Calculated properties

r²SCAN+rVV10, for the best-conducting or the mean polarisation predicts that hexagonal Ta2Se [P63/mmc, no. 194] (remark: above a zero of ε1 at 1.69 eV that is too damped to count) has an E_pl of the lowest plasmon mode (best-conducting or average polarization) of 21.93 eV.

r²SCAN, for the best-conducting or the mean polarisation predicts that hexagonal RhMg2Ge [P63/mmc, no. 194] (remark: above a zero of ε1 at 3.16 eV that is too damped to count) has an E_pl of the lowest plasmon mode (best-conducting or average polarization) of 15.60 eV.

r²SCAN+rVV10, for the best-conducting or the mean polarisation predicts that trigonal La3Te2S [P-3m1, no. 164] (remark: above a zero of ε1 at 1.86 eV that is too damped to count) has an E_pl of the lowest plasmon mode (best-conducting or average polarization) of 10.89 eV.

r²SCAN+rVV10, for the best-conducting or the mean polarisation predicts that tetragonal Sc5GeTe4 [I4/m, no. 87] (remark: above a zero of ε1 at 1.23 eV that is too damped to count) has an E_pl of the lowest plasmon mode (best-conducting or average polarization) of 17.00 eV.

r²SCAN, for the best-conducting or the mean polarisation predicts that CaMg4Au2 [P42/mnm] has an E_pl of the lowest plasmon mode (best-conducting or average polarization) of 9.14 eV.

r²SCAN, for the best-conducting or the mean polarisation predicts that orthorhombic SnGa3Sr2 [Fmmm, no. 69] (remark: above a zero of ε1 at 0.33 eV that is too damped to count) has an E_pl of the lowest plasmon mode (best-conducting or average polarization) of 11.93 eV.

r²SCAN+rVV10, for the best-conducting or the mean polarisation predicts that Ti2AlGe3 [Amm2] (remark: above a zero of ε1 at 0.81 eV that is too damped to count) has an E_pl of the lowest plasmon mode (best-conducting or average polarization) of 18.21 eV.

r²SCAN, for the best-conducting or the mean polarisation gives hexagonal TaPbS2 [P-6m2, no. 187] (remark: above a zero of ε1 at 1.53 eV that is too damped to count) an E_pl of the lowest plasmon mode (best-conducting or average polarization) of 18.97 eV.